monoclinic Pd3NiTi2HfAs4 (space group Pm); hybrid DFT (HSE06); theoretical fundamental gap including spin–orbit effects 0.00 eV
PbAu2S4 (space group I41/a); DFT (r2SCAN); energy above hull (E_hull) 12 meV/atom; cohesion energy 3.32 eV atom⁻¹; volumetric mass density 7.73 g/cc; formation energy E_f calculated with spin–orbit coupling (SOC) -0.228 eV atom⁻¹
CuMnCrS4 (space group Imma); DFT (r2SCAN); worst-axis resistivity scaling figure of merit ρ0 × λ 103 ×10⁻¹⁶ Ω m²; transport spin polarization 99 %
triclinic ICl3 (space group P-1); r²SCAN+rVV10 shifted to the HSE06 gap; n(589 nm) at 51° from the a axis 1.66; 589 nm refractive index for polarization 31° off the c-axis 2.63; real part of the refractive index at 589 nm with the electric field 37° off the b axis 2.67
trigonal Mo2GdFrO8 (space group P-3m1); r²SCAN+U; CBM effective mass 1.50 mₑ
tetragonal CuSr2O2F2 (space group I4/mmm); r²SCAN+U; EFG Vzz (F) -1.21 ×10²¹ V/m²; F-site field-gradient asymmetry parameter 0.00
orthorhombic RhNiCoTa (space group Pmmm); DFT (r2SCAN); DOS(EF) 0.28 per eV per atom
rhombohedral Rh3Pr2Ge (space group R-3m); DFT (r2SCAN); worst-axis resistivity scaling figure of merit ρ0 × λ 16.8 ×10⁻¹⁶ Ω m²
tetragonal MgScY2O (space group P4/mmm); DFT (r2SCAN); wavelength at the reflectance minimum 410 nm; reflectance at the dip minimum 43 %
monoclinic NpUBr6 (space group C2/m); r²SCAN+rVV10; U spin moment magnitude (with SOC) 2.64 μ_B; Np spin moment magnitude (with SOC) 3.62 μ_B
trigonal PdMgTeO6 (space group P-31c); DFT (r2SCAN); EFG Vzz (Mg) -0.12 ×10²¹ V/m²; Mg-site field-gradient asymmetry parameter 0.00; absolute value of eQV_zz/h at the magnesium nucleus 0.580 MHz; highest Mg NQR frequency 0.174 MHz; EFG Vzz (Te) 5.64 ×10²¹ V/m²; Te-site field-gradient asymmetry parameter 0.00
tetragonal AlAu2Pd5 (space group I4/mmm); DFT (r2SCAN); worst-axis resistivity scaling figure of merit ρ0 × λ 23.6 ×10⁻¹⁶ Ω m²